HSE06@PBE gives LiAlW2O8 (P2, #3) (-1.5% equibiaxial strain in (100)) a computed smallest direct gap of 5.005 eV.